Simulation summary

At the HSE06 level, zinc tin diarsenide (ZnSnAs2) (R3m, No. 160) (remark: doubtful: it includes the strain energy of another functional's geometry) shows a ΔE_f of -0.2 eV per atom. When ZnSnAs2 (I-42d) is measured, the formation enthalpy is -58.6 kJ/mol, or -0.152 eV/atom.